DFT results

[harmonic transition-state theory on RPBE//rev-vdW-DF2] elementary step CH3CH2I* → C2H5* + I* on Rh(111) precovered with 1.9 cyclopentadienyl groups per nm², lateral cell area: 1.57 nm²: 300 °C reverse rate constant per site at unit coverages, log10(k/s⁻¹) = -2.7